DFT results

monoclinic hafnium dioxide (space group P2_1/c), Rh_{Hf}, N↑ − N↓ equivalent to 1 μB at q = -2 and 0 μB at q = -3, higher-lying local minimum at q = -3; DD-r2SCAN (remark: a lower electronic state was found; one vibration describes it poorly; such values missed their lab check); Huang-Rhys parameter for charge state -2, from the relaxed geometry of charge state -3 97; effective vibrational energy ħΩ of the charge -2 state along the -2/-3 configuration coordinate 20 meV; Huang-Rhys parameter for charge state -3, from the relaxed geometry of charge state -2 61; effective vibrational energy ħΩ of the charge -3 state along the -2/-3 configuration coordinate 27 meV
quartz (silicon dioxide) (space group P3_221), Hg_{Si}, N↑ − N↓ equivalent to 0 μB at q = 0 and 1 μB at q = -1, higher-lying local minimum at q = 0; DD-r2SCAN (remark: a lower electronic state was found; one vibration describes it poorly; such values missed their lab check); Huang-Rhys parameter for charge state 0, from the relaxed geometry of charge state -1 130; effective vibrational energy ħΩ of the charge 0 state along the 0/-1 configuration coordinate 16 meV; Huang-Rhys parameter for charge state -1, from the relaxed geometry of charge state 0 120; effective vibrational energy ħΩ of the charge -1 state along the 0/-1 configuration coordinate 14 meV; emission FWHM at 0 K for electron capture in charge state 0 0.49 eV; luminescence band width at 0 K for capture of a hole by the defect with charge -1 0.52 eV